Computed values

1. ZnTiN2 (space group I41/amd): DFT-PBEsol E_f -0.86 eV/atom
2. FeCo4Pt (space group F-43m): TM E_f 0.02 eV/atom